rev-vdW-DF2//r2SCAN+rVV10 gives the reaction Ru(tmm)(CO)3 → Ru(tmm)(CO)2* + CO (Ru(tmm)(CO)3 = tricarbonyl(trimethylenemethane)ruthenium) at a full inhibitor layer of pivalic acid (bound by tBuCOOH + OH* → C5H9O2* + H2O; 2.8 per nm²), less one molecule per cell, on amorphous SiO2 with 4.1 OH/nm² (supercell area of 1.45 nm²) (remark: not checked against measurements; one patch of a glass that a learned potential made; the slab has a lower form) an apparent activation energy relative to the separated reactants of 1.31 eV, an activation barrier relative to the adsorbed state of 1.95 eV, a transition-state energy difference between the inhibited and uninhibited surfaces (inhibited − uninhibited, each at its best site) of 0.22 eV, an adsorbed-product state energy with respect to the isolated reactants of 0.91 eV and a reaction energy between isolated reactants and isolated products of 1.21 eV.